At the HSEsol level, BeMn3Se4 in Cm shows a maximum local spin moment of 4.444 μB.